DFT results

Calculations on the (101) triclinic Ga2AlAsSe3 surface (space group P1, triclinic) with r2SCAN meta-GGA yield a surface energy of 0.45 J/m2.
With r²SCAN+rVV10, we obtain for the (11-23) surface of Na2Pb2S3 (space group P-3m1) a surface energy of 0.27 J/m2.
With r2SCAN meta-GGA, we obtain for the (010) surface of YCu4Ga (space group Cmmm) a surface energy of 1.38 J/m2.
Calculations on the (101) tetragonal BaRu4Sn6 surface (space group I-42m, tetragonal) with RPBE yield a surface energy of 0.92 J/m2.
With r2SCAN meta-GGA, we obtain for the (10-11) hexagonal Ni2As surface (space group P-62m, hexagonal) (without spin polarization) a surface energy of 0.89 J/m2.
Calculations on the (113) surface of YUPd6 (space group P4/mmm) with r2SCAN meta-GGA yield a surface energy of 1.63 J/m2.
Calculations on the (110) tetragonal TiTaC2 surface (space group P4/mmm, tetragonal) with r2SCAN meta-GGA yield a surface energy of 1.68 J/m2.
With r²SCAN+rVV10, we obtain for the (110) cubic CaGdMg2 surface (space group Fm-3m, cubic) a surface energy of 0.86 J/m2.